DFT results

HSE06 on r2SCAN geometries predicts that an O atom (bonded to 1 In, 1 Ga and 1 Zn; 2.86 Å from the defect) at an O vacancy holding one H (charge -1; as H on metal; the missing O was bonded to 2 In and 1 Zn; nearest metals In at 1.6 Å, In at 1.8 Å, Zn at 2.2 Å, Zn at 2.6 Å and In at 3.4 Å) in amorphous InGaZnO4 of low density (5.24 g/cm³) (remark: such values missed their lab check; a learned potential made the glass; metals trap two of the electrons, and in HSE06 such forms are almost never as stable as charge +1) has an oxygen-17 quadrupolar coupling C_Q of 5.10 MHz.